First-principles data

gaseous (COF)2, name: oxalyl fluoride by binary-encounter-Bethe (BEB) theory on G0W0 levels//ωB97X-D3(BJ) (remark: not checked against measurements) => electron energy E_max at peak ionization cross section 110 eV
Ga–N bond oxidation in GaCl2(H2O)-NH2 (GaN cluster model) by aqueous Br2, 3 further explicit waters, etchant at 1 mol/L, multistep oxidation by LC-ωPBE-D3(BJ)/SMD//B3LYP-D4 (remark: this method missed its lab check; the change with temperature is unreliable; a lower path may exist; rough, as its top isn't a saddle; the metal has fewer neighbors than in many solids, so may react far more easily than its film; the metal may hold too few waters; ωB97M-V's barriers on metals are below measured ones) => log10 of the per-bond transition state theory rate in s⁻¹ at 80 °C in 1 M etchant -1.7
a-In-Ga-O (cation ratio In:Ga = 3:1), O atom (bonded to 2 In and 1 Ga; 2.37 Å from the defect) at interstitial H (charge -1; as H on metal; nearest metals Ga at 1.7 Å, In at 2.0 Å, Ga at 2.6 Å, In at 3.6 Å and Ga at 3.7 Å) by LAK on r2SCAN geometries (remark: such values missed their lab check; a learned potential made the glass; usually not the lowest form at this charge) => ¹⁷O C_Q 5.51 MHz
anatase-phase TiO2 with 1 Ti replaced by Nd and 1 O replaced by F in a cell of 16 formula units, lowest arrangement found, stress-free, space group P1, the ideal anatase cell's axes a ≤ b, single domain at 0 K and fixed strain by r2SCAN+rVV10 with PBEsol's Born charges and ε∞ (remark: this method missed its lab check; the cell is polar, so this may be a frozen ferroelectric's response) => directionally averaged static relative permittivity εr 46.9, static κ along the a axis 49.1, zero-frequency dielectric constant for E ∥ b 61.4, static dielectric constant along c 30.2
CH3OH* dissociating to CH3* + OH* on Ru(0001) carrying 1.3 preadsorbed (Cp) per square nanometre, 1.59 nm² cell by harmonic transition-state theory on RPBE//rev-vdW-DF2 (remark: a structure isn't fully relaxed; a lower path, on which other bonds change too, may exist) => base-10 logarithm of the forward reaction rate constant in s⁻¹ at 200 °C -0.3, base-10 logarithm of the forward reaction rate constant in s⁻¹ at 300 °C 2.3, base-10 logarithm of the forward reaction rate constant in s⁻¹ at 400 °C 4.1, common logarithm of the rate constant of the back reaction in s⁻¹ per site, at 300 °C and unit coverages -3.7, log10 γ (reaction probability per gas-phase collision with the surface, no blocking by the layer, 300 °C) -14.5
sapphire (alumina), defect pair of magnesium at the aluminum position and carbon at the oxygen position, charge -1, spin 1, about C1 symmetry by PBEsol on HSE06 geometries (remark: such values missed their lab check; not corrected for spin contamination; values under 150 MHz may be the supercell's) => electron spin dipole-dipole part of the fine-structure parameter D 19445 MHz, magnitude of the zero-field splitting parameter E (spin-spin contribution only) 130 MHz
SiH2Cl2 adsorbed on Si-terminated NbSi2(10-12) precovered with 3.9 N(CH3)2 per nm², 1.53 nm² cell by RPBE//rev-vdW-DF2 (remark: a rough estimate, and no saddle; the path's top lies elsewhere) => energy barrier for the molecule to penetrate the adlayer, relative to the gas phase 1.70 eV
V_Si near the Si3N4/Si(001) interface, 5.4 Å into the Si from interface 1, at a site bonded to 4 Si by hybrid DFT (HSE06) (remark: one site in one model) => total spin magnetisation in charge state 0 0.00 Bohr magnetons, shortest Si-Si distance across the vacancy in charge state 0 2.72 Å
protonolysis channel of the gas-phase GaF3 + HN(CH3)2 reaction leading to Ga(N(CH3)2)F2 + HF by collision-limit rate theory on PW6B95-D3(BJ)//ωB97X-D3(BJ) (remark: the same calculation in ωB97M-V missed its lab check on rates; no saddle was found, and the real rate may be far lower; the pair may be trapped as a complex) => common logarithm of an upper bound on the second-order rate coefficient in cm³ molecule⁻¹ s⁻¹ at 100 °C in the infinite-pressure limit -13.2, common logarithm of an upper bound on the second-order rate coefficient in cm³ molecule⁻¹ s⁻¹ at 200 °C in the infinite-pressure limit -12.5, common logarithm of an upper bound on the second-order rate coefficient in cm³ molecule⁻¹ s⁻¹ at 300 °C in the infinite-pressure limit -12.1, common logarithm of an upper bound on the second-order rate coefficient in cm³ molecule⁻¹ s⁻¹ at 400 °C in the infinite-pressure limit -11.7
uncovered (0001) surface of the hexagonal phase of La2O3, ordered monolayer of the sulfonic acid C6H6O3S (R-SO3H → RSO3* + H*, R = phenyl, H* on a surface anion), 4.99 molecules per nm², 2 per cell by rev-vdW-DF2 (remark: this kind of calculation missed its lab check; includes a rearrangement of the surface) => monolayer height, measured from the uncoated surface's highest atom to the molecules' highest atom with H omitted 6.6 Å
MoS2 monolayer in which one upper S atom in 16 is vacant, etch step O2(g) → O (on 1 Mo and 1 S) + O (on 3 Mo) (O2 breaking its O-O bond), 1.40 nm² cell by r2SCAN+rVV10 (remark: its k-points omit Γ, so the gap may be too wide) => E_HOMO (slab, before reaction, vs. vacuum) -6.07 eV, E_LUMO − E_vac of the slab before reaction -4.85 eV
molybdenum phosphide in #187, vacancy-mediated yttrium diffusion, on Mo's site, paired with a vacancy of Mo by PBEsol on r2SCAN geometries (remark: not checked against measurements; a structure wasn't relaxed in its final electronic state) => binding energy of the solute–vacancy pair (positive values mean binding) 0.21 eV
HfAl intermetallic in #63, defect pair of a vacant aluminum site and carbon in an interstitial position, in a hole beside the vacant site by DFT (r2SCAN) (remark: not checked against measurements; a lower pair with a displaced host atom isn't counted) => formation energy above that of the most favorable C site, at the Hf-rich extreme where the formation energy of a native defect falls to zero 1.34 eV, formation energy above that of the most favorable C site, at the Al-rich extreme where the formation energy of a native defect falls to zero 2.67 eV, formation energy above that of the most favorable C site, for chemical potentials at the middle of their allowed range 2.01 eV
rhombohedral lanthanum aluminate, cobalt in an interstitial position by hybrid DFT (HSE06) (remark: a lower state may be missing; less sure for a partly filled d or f shell; r2SCAN misplaces the host's 4f levels; the host's gap may be too narrow; this method missed its lab check) => (3+/2+) CTL above the VBM 0.81 eV, (3+/2+) CTL below the CBM 4.67 eV, (2+/+) CTL above the VBM 2.18 eV, (2+/+) CTL below the CBM 3.30 eV, (+/0) CTL above the VBM 4.22 eV, donor ionization energy (+/0) 1.26 eV
reaction Ru(chd)(CO)3* → Ru(chd)(CO)2* + CO* on Al-terminated RuAl(100) precovered with 4.3 C2H5 per nm², 1.61 nm² cell, chd: 1,3-cyclohexadiene by harmonic transition-state theory on optB88-vdW//rev-vdW-DF2 (remark: the same calculation in rev-vdW-DF2 missed its lab check on clean surfaces' barriers; the saddle has no imaginary mode on a rigid slab; DFT didn't follow the whole path; may be too fast, as any rise to the separated fragments isn't counted) => base-10 logarithm of the forward reaction rate constant in s⁻¹ at 200 °C -3.4, base-10 logarithm of the forward reaction rate constant in s⁻¹ at 300 °C -1.2, base-10 logarithm of the forward reaction rate constant in s⁻¹ at 400 °C 0.4, log10 γ (reaction probability per gas-phase collision with the surface, no blocking by the layer, 300 °C) -11.8
a-Ga-Zn-O (cation ratio Ga:Zn = 5:1), O atom (bonded to 3 Ga; to 3 Ga and 1 Zn without the defect; 3.82 Å from the defect) at interstitial H (charge +1; as a hydroxyl; nearest metals Ga at 2.3 Å, Zn at 2.4 Å, Zn at 2.8 Å, Ga at 3.0 Å and Ga at 3.3 Å) by DFT (r2SCAN) (remark: not checked against measurements; a learned potential made the glass; without the cell's charged background, about 0.2 eV higher per unit of positive charge; with the core hole its sign may differ) => initial-state O 1s core-level shift (CLS) from the mean O binding energy in the defect-free film 0.08 eV, initial-state O 1s core-level binding energy shift relative to the same atom in the defect-free structure 0.02 eV